First-principles data

Al₂Si₂O₇ [No. 12] by SevenNet-0 (machine-learned potential) -> E_f -2.86 eV/atom [lab value: Al2Si2O7 (metakaolinite): formation enthalpy -792.7 kcal/mol (298 K)]